When interstitial oxygen near the SiO2-on-Si0.75Ge0.25(001) interface, Si0.75Ge0.25 strained to Si (3.7 Å from interface 2 on the a-SiO2 side, q = 0: 1 O + 1 Si neighbours, q = -2: 2 Si neighbours) is calculated with HISS (remark: one site in one model; shallow levels aren't counted; the defect moves or rebonds away from this site; its depth differs with its charge), the stable charge with the Fermi level at the VBM of Si0.75Ge0.25 is 0.00 e and the stable charge with the Fermi level at the CBM of Si0.75Ge0.25 is -2 e.

We ran DFT-r2SCAN on N on Si's site near the interface of pseudomorphic Si0.75Ge0.25 on Si(001) (0.3 Å into the Si from interface 1) (remark: one site in one model; shallow levels aren't counted) and found that its stable charge with the Fermi level at the VBM of Si0.75Ge0.25 is 0.00 e and its stable charge with the Fermi level at the CBM of Si0.75Ge0.25 is -1 e.